Simulation summary

[optB88-vdW//rev-vdW-DF2] CH3CH(CH3)CH2C(CH3)CH3* dissociation to CH3CH(CH3)CHC(CH3)CH3* + H* at the (10-15) surface of ruthenium (remark: not checked against measurements): ΔEr (each adsorbed species calculated separately) = -0.63 eV
[TASK on r²SCAN geometries] P-4m2 Si3Ge with 2.5×10²⁰ Al atoms/cm³ occupying 0.694% of the Si positions, ordered alloy, periodic array of neutral dopants, site beside 2 Si and 2 Ge, at the undoped r2SCAN lattice, site symmetry mm2, no spin-orbit coupling (remark: the same calculation in HSE06 missed its lab check; another form is close in energy, and other methods may prefer it): optical mass for E ∥ c in the rigid-band model of the undoped crystal at matched hole density = 0.284 m₀, optical effective mass in the plane normal to c of the pure host with the Fermi level rigidly shifted to give the same hole density = 0.287 m₀
[ωB97M-V//ωB97X-D3(BJ)] gas-phase reaction Mo(CO)5 + SiH3NHSiH3 → MoH(N(SiH3)2)(CO)5, second reactant: a molecular model of an imide bridge; surface modeled: silicon nitride (remark: not checked against measurements): activation enthalpy at 298 K relative to the separated reactants on the singlet surface = 75.5 kJ mol⁻¹
[PBEsol + a Boltzmann size-effect model] hexagonal tantalum diboride, monocrystalline, zero surface specularity, mean over crystallographic orientations (remark: not checked against measurements; its bulk resistivity comes from a calculation that missed its lab check): ρ_film (5 nm, 295 K) = 14.9 μΩ-cm, ρ_film (10 nm, 295 K) = 12.0 μΩ-cm, ρ_film (20 nm, 295 K) = 10.6 μΩ-cm, ρ_film (50 nm, 295 K) = 9.74 μΩ-cm
[DLPNO-CCSD(T)/CBS//B3LYP-D4 plus ωB97M-V/SMD solvation] Si–O bond cleavage in SiF3-OB(OH)2 (a borosilicate glass cluster model) by OH⁻ in aqueous solution, microsolvated by 3 extra waters, 1 mol/L etchant, associative route, not the most favorable path found (remark: this method missed its lab check): Gibbs energy of activation at 25 °C taken as the largest increase from the reactants or any preceding minimum = 78.3 kJ mol⁻¹
[HISS] bixbyite indium oxide, (Va_O + Va_O) complex, total magnetic moment 1 μB for q = +3 and 0 μB for q = +2, metastable configuration at q = +3 (remark: one charge is never the lowest (negative U); the pair isn't bound at some charges; such barriers missed their lab check, and real ones can be far lower): Marcus barrier for electron capture in charge state +3 = 0.26 eV
[RPBE on rescaled r²SCAN geometries] tantalum nitride (P-6m2, no. 187), freestanding 0.73 nm thick membrane with (11-20) surface orientation, made, number of atomic layers N = 5 (remark: this method missed its lab check on elements' work functions): work function = 4.24 eV
[r²SCAN+rVV10//rev-vdW-DF2] CH3CC* dissociation to CH2CC* + H* at the (321) surface of molybdenum (remark: not checked against measurements): ΔEr (each adsorbed species calculated separately) = -0.31 eV